[r²SCAN with HSE06 band edges] beta-gallium sesquioxide in C2/m, monoclinic, interstitial Pd atom (Pdᵢ) (remark: further charges may be stable): ZPL for capture of a valence-band hole (initial charge state +1) = 2.09 eV, Franck–Condon relaxation energy on hole trapping by the +1 charge state = 1.10 eV, ⟨ħω⟩ (h⁺ capture, initial q = +1) = 48 meV, HR factor S, lower limit (h⁺ capture, charge state +1) = 22.8, classical hole capture barrier from the configuration coordinate diagram (initial charge +1) = 0.23 eV, luminescence peak if a centre of charge +1 captures a hole radiatively = 1.00 eV